Calculated properties

Calculations on Sn7Te2Cl10 (space group P1) with r²SCAN+rVV10 yield a bulk modulus of 17 GPa.
With r²SCAN+U, we obtain for Cu₃Ta₇O₁₉ (space group P2₁/m) a bulk modulus of 190 GPa.
Calculations on Be2NiO3 (space group P-4m2) with r2SCAN meta-GGA yield a bulk modulus of 222 GPa.
With r2SCAN meta-GGA, we obtain for In₃SnO₆ (space group Ia3̄) a bulk modulus of 158 GPa.
Calculations on LuCuO₂ (space group R3̄m) with r²SCAN+U yield a bulk modulus of 134 GPa.
With r2SCAN meta-GGA, we obtain for K₂LiAsO₄ (space group Pbca) a bulk modulus of 36 GPa.
With r2SCAN meta-GGA, we obtain for YScTe₂ (space group R3̄m) a bulk modulus of 66 GPa.
Calculations on Ni₃Zn₃Ge₄ (space group Im3̄m) with r2SCAN meta-GGA yield a bulk modulus of 116 GPa.